DFT results

BiSb3Se6, nanosheet by MACE-MPA-0+D3(BJ) (machine-learned potential) → E_form -0.3 eV per atom
PtCdSb3 [I4mm] by DFT-LDA → mean density of states in a window of roughly ±0.2 eV centred on EF 0.509 states/eV per atom
SnPtS3Se [Ima2] by r2SCAN meta-GGA → mh* (harmonic average over directions) 0.562 m_0
Ge3Si [No. 166], +1.5% biaxial strain in the (0001) plane by GGA-PBE → out-of-plane strain ε⊥ for the (0001) orientation -0.498 %
B3Sb2As [No. 44], -0.75% biaxial strain in the (001) plane by MACE-MPA-0 (machine-learned potential) → V/N 17 Å3/atom
TaVO5 [No. 10] by GGA-PBEsol → E_form -2.5 eV per atom
Sc2InAlN4 [P3m1] by GGA-PBEsol → mh* (harmonic average over directions) 0.598 m_0
B2 CoFe, +3% uniaxial strain along [111] by GGA-PBEsol → mean density of states in a window of roughly ±0.2 eV centred on EF 0.750 states/eV per atom, average Fermi velocity 3.681 10⁵ m/s, degree of spin polarisation around EF -59.67 %, largest atomic spin magnetic moment 2.729 μB, energy relative to the unstrained structure 9.848 meV per atom, stress along the uniaxial loading direction (positive for tension) 9.470 GPa [expt.: unstrained Fe0.5Co0.5 (B2, Pm-3m): ordered moment = 3 μB (for Fe, ordered alloy, approximate value, polarised neutron diffraction)]
SiC3 [Imm2] by GLLB-SC → me* 0.56 m_0
Sn3HfO8 [No. 47] by BLYP → mh* (harmonic average over directions) 1.609 m_0
BaTi3O6 [No. 123] by DFT-LDA → total magnetic moment per atom 0.2 μB/atom
BeGeCTe [No. 24], +3% biaxial strain in the (010) plane, other dimensions held by PET-MAD-S 1.6 (machine-learned potential) → energy relative to the unstrained structure 18.49 meV per atom, mean biaxial stress (tension positive) 5.540 GPa
TaWSSe3 [No. 156], -1% uniaxial strain along [11-20] by PBE+D3(BJ) → mean density of states in a window of roughly ±0.2 eV centred on EF 0.443 states/eV per atom, energy relative to the unstrained structure 1.117 meV per atom, stress along the uniaxial loading direction (positive for tension) -1.808 GPa
InB5N2Sb4 [No. 156] by GGA-PBEsol → V/N 16 Å3/atom
Li2BiNbO6 [No. 148], at 6 GPa by PET-OMat-S (machine-learned potential) → V/N 11 Å3/atom
WMoGeSi3 [No. 38], +0.5% biaxial strain in the (100) plane by GGA-PBEsol → V/N 14 Å3/atom